Calculated properties

ε-Ti2N [P42/mnm], Hf substituting for Ti, 6.25% Hf by r²SCAN -> a-axis lattice constant 4.964 Å, c-axis lattice parameter 3.038 Å, average distance from the dopant site to its 3 nearest neighbors 2.158 Å, ΔV_atom/V_atom 1.672 %